Calculated properties

We ran DFT-HSE06 on substitutional Br on the O site (BrO) in alpha-quartz GeO2 (remark: a further charge may be stable; this method missed its lab check) and found that its lowest stable charge state q is -1 e. When substitutional Re on the Al site (ReAl) in ordered In0.5Al0.5P (P-4m2, No. 115) is calculated with DFT-HSE06, the lowest stable charge state q is -1 e. When substitutional Gd on the Zn site (GdZn) in ZnTe (F-43m, No. 216) is calculated with DFT-HSE06 (remark: a charge may not be stable; this method missed its lab check), the lowest stable charge state q is -1 e. When substitutional Au on the As site (AuAs) in As2Se3 (C2/m, No. 12) (4i site, CN = 3 (Se), mean d = 2.47 Å) is calculated with r2SCAN+rVV10 with HSE06 band edges (remark: a lower state may be missing; this method missed its lab check), the lowest stable charge state q is -2 e. We ran DD-RSH-CAM on a Bi-for-Al substitution in Al1 Ga1 Sb2 (P-4m2, tetragonal) (atomically ordered alloy) and found that its lowest stable charge state q is 0.00 e. When Bi on Cd's site in Mg3CdTe4 (P-43m) (an ordered alloy) is calculated with DD-RSH-CAM, the lowest stable charge state q is -1 e. We ran DFT-HSE06 on interstitial Si in Al4Sb3As (P-43m) (an ordered alloy) (remark: a lower state may be missing; a charge may not be stable; a further charge may be stable; this method missed its lab check) and found that its lowest stable charge state q is -2 e. We ran DD-RSH-CAM on Pt on Al's site in Ga3AlP4 (P-43m) (an ordered alloy) (remark: a charge may not be stable) and found that its lowest stable charge state q is -3 e. When interstitial N (N_i) in ordered Ga0.25Al0.75P (P-43m, No. 215) (ordered phase of the alloy) is calculated with DD-RSH-CAM (remark: a lower state may be missing; this method missed its lab check), the lowest stable charge state q is -1 e. When substitutional Ir on the Al site (IrAl) in Al7BN8 (Cm, No. 8) (chemically ordered alloy, 4b site, 4 N neighbors, mean bond length 1.90 Å) is calculated with DFT-HSE06, the lowest stable charge state q is -4 e. We ran DD-RSH-CAM on P on Be's site in wurtzite BeO (P63mc) and found that its lowest stable charge state q is -5 e. When interstitial Pd in wurtzite CdS (P63mc) is calculated with DFT-HSE06 (remark: a lower state may be missing; a further charge may be stable; this method missed its lab check), the lowest stable charge state q is 0.00 e.